Computed values

Q: What does optB88-vdW//rev-vdW-DF2 give for MoOI2(a) → MoOI(a) + I(a) on the Si-terminated (110) face of Mo5Si3 (remark: the same calculation in rev-vdW-DF2 missed its lab check; the barrier may be too low, as DFT didn't follow the whole path)?
A: The activation barrier from the adsorbed reactant is 0.97 eV.

Q: What does rev-vdW-DF2 give for CHOH adsorbed on Ir(111) precovered with 1.2 (EtCp) per nm² (1.61 nm² cell)?
A: The net Bader charge on the adsorbate is 0.06 e, the work function change on adsorption is -0.09 eV and the highest harmonic wavenumber of the adsorbate is 3188 cm-1.